Simulation summary

compound & symmetry & case & lab value & method & theoretical band gap [eV] \\
\hline
B7N4As3 & I-4m2 & - & - & evGW0@r2SCAN & 0.87 \\
Cs$_2$BaMnBr$_6$ & P-3m1, trigonal & - & - & B1WC & 4.18 \\
SrCaCdS$_3$ & C2/c, monoclinic & at the lattice parameters of SrCaMgS$_3$ & - & HSE & 3.44 \\
Ga$_4$AlSb$_5$ & Imm2, orthorhombic & - & Al0.2Ga0.8Sb (alloy, F-43m): band gap = 0.94 eV (300 K, cast ingot, p-type 8.6e17 to 2.8e18 cm-3, optical) & GGA-PBEsol & 0.25 \\